First-principles data

| Crystal | Space group | System | Method | Remark | Result |
|---|---|---|---|---|---|
| AsFO | Pna2<sub>1</sub> | neutral v<sub>F</sub> defect, 24-atom cell | B3PW91 | doubtful | calculated widest gap near the Fermi level 2.737 eV |
| F<sub>6</sub>PbPd | R-3m | - | r2SCAN50 | - | calculated widest gap near the Fermi level 6.437 eV; calculated gap between filled and empty levels 6.437 eV |
| AuBiRb<sub>2</sub> | Cmcm | - | HSE06 | - | calculated widest gap near the Fermi level 1.271 eV; calculated gap between filled and empty levels 1.271 eV |
| As<sub>2</sub>Ga<sub>2</sub>InSb | Cm | neutral v<sub>In</sub> defect, 36-atom cell | HSE06 | - | calculated widest gap near the Fermi level 0.558 eV; calculated gap between filled and empty levels 0.000 eV |